We ran MACE-MPA-0 (machine-learned potential) on TiIr2Al5 (space group I4/mmm) and found that its volume is 15.0 Å³/atom.
We ran hybrid DFT (HSE06) on CuAl3P2S2 (space group P-4m2) and found that its elastic constant C33 is 116.6 GPa, its elastic constant C44 is 53.27 GPa, its Poisson's ratio (Hill average) is 0.287, its longitudinal speed of sound in a polycrystal is 7.020 km/s, its transverse speed of sound in a polycrystal is 3.834 km/s and its elastic Debye temperature is 472.2 K.
We ran DFT-PBEsol on LaYO3 (space group R-3) (R-3 order with 56% unlike pairs) and found that its volume is 15.5 Å³/atom.
When Eu2STe (space group Pmc21) is calculated with r2SCAN+SOC, the largest spin moment on one atom is 6.551 μB and the largest orbital moment on one atom, in size is 0.146 μB.
We ran LDA+U on MgNiO2 (space group Pmmm) and found that its hole mass (harmonic mean over directions) is 1.043 m_e and its largest spin moment on one atom is 1.620 μB.
When Lu2CS (space group R-3m) is calculated with DFT (r2SCAN), the density is 9.377 g/cm³, the mean distance to the nearest neighbour is 2.527 Å, the lattice constant a is 3.610 Å, the lattice constant c is 18.55 Å and the mean distance from the Lu site to its 6 nearest neighbours is 2.603 Å.
When Pb4Hg4Se2Te3S3 (space group Pm) is calculated with DFT (r2SCAN), the volume is 28.8 Å³/atom.
When NbB2 (space group P6/mmm) (lattice fixed to that of WB2) is calculated with PBEsol+DMFT, the largest lasting moment of a d shell in the paramagnet is 0.029 μB, the largest instantaneous moment of a d shell is 1.675 μB and the mass enhancement of the quasiparticles is 1.065.
When Fe3Co3Pd2 (space group P4mm) is calculated with EAM (force field), the lowest optical phonon at the zone centre (negative if imaginary) is 85.77 cm⁻¹.
We ran SevenNet-0 (machine-learned potential) on NaScRuH6 (space group F-43m) and found that its lowest optical phonon at the zone centre (negative if imaginary) is 139.1 cm⁻¹.
We ran r2SCAN+D3(BJ) on AuS2TaO7 (space group Cmcm) (lattice fixed to that of AgS2TaO7) and found that its median energy of the optical transitions is 7.530 eV.
When VCr7 (space group I4/mmm) (under 4 GPa) is calculated with DFT (r2SCAN), the density of states within about 0.2 eV of the Fermi level is 0.533 states/eV per atom.
We ran DFT-PBEsol on MnB4 (space group Pnnm) (+2.25% uniaxial strain along [100]) (remark: doubtful: two programs disagree under PBEsol) and found that its extinction coefficient at 589 nm is 1.245.
When ordered Mg0.5Cd0.5Se (space group Amm2) is calculated with hybrid DFT (HSE06), the bulk modulus is 26 GPa.
We ran DFT (r2SCAN) on Nb3Zr2W3 (space group Immm) (+1.2% shear strain between [100] and [001]) and found that its mean distance to the nearest neighbour is 2.739 Å, its shortest distance from W to its first shell of neighbours is 2.713 Å and its longest distance from W to its first shell of neighbours is 3.537 Å.
We ran MACE-MPA-0 (machine-learned potential) on Al2SnSe (space group I-42d) (under 4 GPa) and found that its volume is 25.8 Å³/atom.